First-principles data

1. Rb2VCl3F (Immm, #71), under uniaxial strain of +2.4% in the [001] direction, other dimensions fixed: r2SCAN+D3(BJ) (remark: not the ground state) total magnetic moment per atom 0.43 μB per atom